First-principles data

With ωB97M-V//ωB97X-D3(BJ), we obtain for the gas-phase protolysis TaH3Cp2 + CH3CH2OH → TaH2(CH3CH2O)Cp2 + H2 an Eckart tunnelling correction κ for the highest-energy TS at 100 °C of 1.4, an Eckart tunnelling correction κ for the highest-energy TS at 200 °C of 1.3, an Eckart tunnelling correction κ for the highest-energy TS at 300 °C of 1.2 and an Eckart tunnelling correction κ for the highest-energy TS at 400 °C of 1.1. Calculations on the gas-phase ligand exchange SiF4 + SiH(CH3)3 → SiHF3 + SiF(CH3)3 with ωB97M-V//ωB97X-D3(BJ) yield an Eckart tunnelling correction κ for the highest-energy TS at 100 °C of 1, an Eckart tunnelling correction κ for the highest-energy TS at 200 °C of 1, an Eckart tunnelling correction κ for the highest-energy TS at 300 °C of 1 and an Eckart tunnelling correction κ for the highest-energy TS at 400 °C of 1. With ωB97M-V//ωB97X-D3(BJ) (ωB97X-V for some structures), we obtain for the gas-phase protolysis WHCl4 + H2 → WH2Cl3 + HCl an Eckart tunnelling correction κ for the highest-energy TS at 100 °C of 1.5, an Eckart tunnelling correction κ for the highest-energy TS at 200 °C of 1.3, an Eckart tunnelling correction κ for the highest-energy TS at 300 °C of 1.2 and an Eckart tunnelling correction κ for the highest-energy TS at 400 °C of 1.1. Calculations on the gas-phase abstraction Ru(MeCp)2 + OH → Ru(cyclo[C(CH2)CHCHCHCH])(MeCp) + H2O with ωB97M-V//ωB97X-D3(BJ) yield an Eckart tunnelling correction κ for the highest-energy TS at 100 °C of 1, an Eckart tunnelling correction κ for the highest-energy TS at 200 °C of 1, an Eckart tunnelling correction κ for the highest-energy TS at 300 °C of 1 and an Eckart tunnelling correction κ for the highest-energy TS at 400 °C of 1. With ωB97M-V//ωB97X-D3(BJ), we obtain for the gas-phase ligand exchange Ti(N(CH3)2)2Cl2 + Al(CH3)3 → Ti(N(CH3)2)(CH3)Cl2 + Al(N(CH3)2)(CH3)2 an Eckart tunnelling correction κ for the highest-energy TS at 100 °C of 1, an Eckart tunnelling correction κ for the highest-energy TS at 200 °C of 1, an Eckart tunnelling correction κ for the highest-energy TS at 300 °C of 1 and an Eckart tunnelling correction κ for the highest-energy TS at 400 °C of 1. With ωB97M-V//ωB97X-D3(BJ), we obtain for the protolytic elimination of HCl from Ru(OH)2Cl2 + H2O to form Ru(OH)3Cl in the gas phase an Eckart tunnelling correction κ for the highest-energy TS at 100 °C of 1, an Eckart tunnelling correction κ for the highest-energy TS at 200 °C of 1, an Eckart tunnelling correction κ for the highest-energy TS at 300 °C of 1 and an Eckart tunnelling correction κ for the highest-energy TS at 400 °C of 1. Calculations on the gas-phase ligand exchange Ti(N(CH3)2)3Cp + Al(CH3)3 → Ti(N(CH3)2)2(CH3)Cp + Al(N(CH3)2)(CH3)2 with ωB97M-V//ωB97X-D3(BJ) yield an Eckart tunnelling correction κ for the highest-energy TS at 100 °C of 1, an Eckart tunnelling correction κ for the highest-energy TS at 200 °C of 1, an Eckart tunnelling correction κ for the highest-energy TS at 300 °C of 1 and an Eckart tunnelling correction κ for the highest-energy TS at 400 °C of 1. With ωB97M-V//ωB97X-D3(BJ), we obtain for the gas-phase abstraction Rh(EtCp)(chd) + Br → Rh(cyclo[C(CHCH3)CHCHCHCH])(chd) + HBr (chd: 1,3-cyclohexadiene) an Eckart tunnelling correction κ for the highest-energy TS at 100 °C of 1, an Eckart tunnelling correction κ for the highest-energy TS at 200 °C of 1, an Eckart tunnelling correction κ for the highest-energy TS at 300 °C of 1 and an Eckart tunnelling correction κ for the highest-energy TS at 400 °C of 1.